First-principles data

PBEsol gives the (11-20) surface of Ga3P2As (space group P3m1) (7.8 Å thick film) an average nearest-neighbor distance of 2.349 angstrom, a geometric slab thickness excluding atomic radii of 6.583 angstrom and a shortest interatomic distance of 2.319 angstrom.